| Compound | Case | Functional | Effective coordination number of Zr | Mean bond length of Zr [Å] | Effective coordination number of O | Mean bond length of O [Å] |
|---|---|---|---|---|---|---|
| polar orthorhombic ZrO₂ (space group Pca2₁) | (011) film at 0% biaxial strain | r²SCAN+rVV10 | 6.8 | 2.147 | 3.4 | 2.145 |